Na3As-type sodium antimonide, -0.75% biaxial strain in the (0001) plane
functional: HSE06
computed electronic band gap: 1.1 eV
lab value: unstrained Na3Sb (α, P63/mmc): band gap 1.1 eV

InY3N4 (Cmmm, orthorhombic)
functional: MS2
computed electronic band gap: 1.2 eV